Calculated properties

When AgCuOS in P21/m is calculated with DFT (r2SCAN), the field gradient Vzz (O) is 4.01 ×10²¹ V/m², the field gradient's asymmetry (O) is 0.74, the quadrupole coupling size (O) is 2.48 MHz, the highest NQR line (O) is 0.686 MHz, the field gradient Vzz (S) is -4.23 ×10²¹ V/m² and the field gradient's asymmetry (S) is 0.18.
When Hf2ZrRh in P4/mmm is calculated with DFT (r2SCAN), the permittivity at 633 nm (ε1) is -7.3 and the permittivity at 633 nm (ε2) is 25.
We ran r2SCAN+rVV10 shifted to the HSE06 gap on trigonal TlPbPmBr6 in P-31c and found that its refractive index at long wavelengths is 2.00, its electronic permittivity is 4.01, its refractive index at 589 nm is 2.08, its birefringence at long wavelengths is 0.045, its birefringence at 589 nm is 0.052 and its Abbe number is 18.
We ran r2SCAN+U on monoclinic FeH2P3O10 in P2_1/c and found that its formation energy is -2.10 eV per atom.